Calculated properties

1. Hf3Ti2MoN6 (Pm): AM05 average DOS within approximately ±0.4 eV of the Fermi level 0.370 states/eV per atom
2. rock-salt SnSb, Bi_Sn, 1 in 16: TPSS average DOS within approximately ±0.4 eV of the Fermi level 0.486 states/eV per atom
3. Ag3Cu2In (P-6m2), neutral In vacancy, 24-atom cell, from the pure elements: PET-OMAD-S (machine-learned potential) E_form -0.20 eV
4. PtPdSi2 (Pmc21), (010) surface plane, 12.1 Å film: PBE calculated VBM–CBM gap 0.00 eV
5. WGeSi (I4mm), Hf_W, 1 in 9: PET-MAD-S 1.6 (machine-learned potential) energy of substitution -0.27 eV
6. LaYGeI2 (R3m), two-dimensional (2D) nanosheet, 2 layers: LDA cleaving energy 0.13 J/m²
7. Si4H, sheet, with Cl for the outermost H: PBEsol E_vac − E_CBM 4.89 eV
8. γ-GaSe (R3m), S substituting for Se (site 2 of 2), 1 in 14: LDA (remark: doubtful: it includes the strain energy of another functional's geometry) energy of substitution -0.33 eV
9. Fe4Co (C2/m), (100) surface plane, 6.9 Å film: EAM (force field) surface energy σ 1.65 J/m²
10. CuSn3O4 (P4mm), Sb_Sn (site 3 of 3), 1 in 12: LDA average DOS within approximately ±0.4 eV of the Fermi level 0.136 states/eV per atom
11. Bi2Sb2SeTe5, Va_Bi⁰ (next to 2 Se and 4 Te) in a sheet, 20-atom cell: r2SCAN (remark: doubtful) calculated max. energy gap near EF 0.294 eV
12. NiZrP2 (P4/nmm): LDA average DOS within approximately ±0.2 eV of the Fermi level 0.419 states/eV per atom